Simulation summary

MgMnVS₄ (Imm2) by r2SCAN => rms atomic displacement of magnesium per Cartesian direction at 0 K 0.058 angstrom, rms atomic displacement of manganese per Cartesian direction at 0 K 0.045 angstrom, rms atomic displacement of vanadium per Cartesian direction at 0 K 0.045 angstrom, rms atomic displacement of sulfur per Cartesian direction at 0 K 0.053 angstrom
NaHgPO₄ (Cmcm) by r2SCAN => rms atomic displacement of sodium per Cartesian direction at 0 K 0.064 angstrom, rms atomic displacement of mercury per Cartesian direction at 0 K 0.037 angstrom, rms atomic displacement of phosphorus per Cartesian direction at 0 K 0.042 angstrom, rms atomic displacement of oxygen per Cartesian direction at 0 K 0.062 angstrom
NaLa(CO₃)₂ (Pmc2₁) by r2SCAN => rms atomic displacement of sodium per Cartesian direction at 0 K 0.067 angstrom, rms atomic displacement of lanthanum per Cartesian direction at 0 K 0.033 angstrom, rms atomic displacement of carbon per Cartesian direction at 0 K 0.052 angstrom, rms atomic displacement of oxygen per Cartesian direction at 0 K 0.064 angstrom
NZP (R3̄c) by r2SCAN => rms atomic displacement of sodium per Cartesian direction at 0 K 0.082 angstrom, rms atomic displacement of zirconium per Cartesian direction at 0 K 0.034 angstrom, rms atomic displacement of phosphorus per Cartesian direction at 0 K 0.040 angstrom, rms atomic displacement of oxygen per Cartesian direction at 0 K 0.063 angstrom
Ag₂ScAlO₄ (P3̄m1) by r2SCAN => rms atomic displacement of silver per Cartesian direction at 0 K 0.040 angstrom, rms atomic displacement of scandium per Cartesian direction at 0 K 0.041 angstrom, rms atomic displacement of aluminum per Cartesian direction at 0 K 0.046 angstrom, rms atomic displacement of oxygen per Cartesian direction at 0 K 0.052 angstrom
neodymium orthovanadate (I4₁/amd) by r2SCAN => rms atomic displacement of neodymium per Cartesian direction at 0 K 0.032 angstrom, rms atomic displacement of vanadium per Cartesian direction at 0 K 0.037 angstrom, rms atomic displacement of oxygen per Cartesian direction at 0 K 0.062 angstrom
Cs₃Ac₃ThSe₈ (R3̄m) by r2SCAN+rVV10 => rms atomic displacement of cesium per Cartesian direction at 0 K 0.050 angstrom, rms atomic displacement of actinium per Cartesian direction at 0 K 0.035 angstrom, rms atomic displacement of thorium per Cartesian direction at 0 K 0.032 angstrom, rms atomic displacement of selenium per Cartesian direction at 0 K 0.046 angstrom
K₂Mn₃S₄ (P2/c) by r2SCAN => rms atomic displacement of potassium per Cartesian direction at 0 K 0.071 angstrom, rms atomic displacement of manganese per Cartesian direction at 0 K 0.050 angstrom, rms atomic displacement of sulfur per Cartesian direction at 0 K 0.056 angstrom